Computed values

We ran PBE0 on rhombohedral Cs₃Rb₂CuBiSb (No. 160) and found that its calculated energy band gap is 1.83 eV.